DFT results

formula & symmetry & system & method & result \\
\hline
HfMnPt₆ & Fm3̄m, #225 & - & DFT-r2SCAN & energy of formation -0.83 eV per atom \\
ScIn₃S₆ & R3, #146 & - & DFT-HSE06 & computed band gap 2.38 eV \\
Sc₂AgSe (010) & Cmcm, #63 & - & DFT-r2SCAN & surface energy 0.51 J/m² \\
Mg4CdTe5 & P3m1 & interstitial C & r2SCAN+rVV10 & binding energy of one added C atom -5.17 eV; volume that one added C atom takes up 11.9 Å³; change of the cell's net moment with one C atom added 2 μB \\
La₃BiO₆ & I2₁3, #199 & - & DFT-r2SCAN & density 6.60 g/cm³; energy above competing phases 46 meV/atom; cohesive energy 6.16 eV/atom \\
ZnRh2O4 & Fd-3m & - & DFT-r2SCAN & electronic permittivity by r2SCAN 7.17 \\
ScFe₆Ge₆ (202̄1) & P6/mmm, #191 & - & DFT-r2SCAN & surface energy 1.48 J/m² \\
Ag₃BiSe₄ (312) & I4̄2m, #121 & - & r2SCAN+rVV10 & surface energy 0.33 J/m² \\
HfTi₁₂Sn₃O₃₂ & C2, #5 & - & r2SCANh & volume 10.6 Å³ per atom \\
Zn₈MoTe₇O₃₂ (010) & C2, #5 & - & DFT-r2SCAN & surface energy 0.69 J/m² \\
CdGaON & Pca2₁, #29 & Cd-site Na (NaCd) & the study of a defect (r2SCAN, along one configuration coordinate) & width of the defect's emission band at half its height, at 300 K 0.44 eV; defect's Huang-Rhys factor 10.1 \\
ordered Ga₀.₁₂₅Al₀.₈₇₅N & Cm, #8 & - & DFT-HSE06 & energy of formation -1.39 eV per atom \\